1. MnCl2(10-14), top Mn atom (originally bonded to 5 Cl) carrying 1 NMe3, 1.58 nm² cell: r2SCAN+rVV10 q_Bader(Mn) 1.43 e, combined Bader charge of the ligands 0.08 e, displacement of the Mn atom toward the vacuum 0.48 Å, shortest Mn-surface bond distance, d_min 2.48 Å, N_b(Mn–surface), remaining 5
2. cristobalite-like germanium(IV) selenide (space group I-42d, no. 122), Mn interstitial defect: r2SCAN+rVV10 Bader charge on Mn for defect charge state q = +2 1.15 e, Bader charge on Mn for defect charge state q = 0 1.10 e, Bader charge on Mn for defect charge state q = -2 1.06 e, Bader charge on Mn for defect charge state q = -3 0.99 e